First-principles data

Crystal	Space group	Theory	Calculated energy gap [eV]
Sc₂SnO	Pnma	hybrid DFT (HSE06)	0.00
Hf₄PbC₃	P6₃/mmc	DFT (r2SCAN)	0.00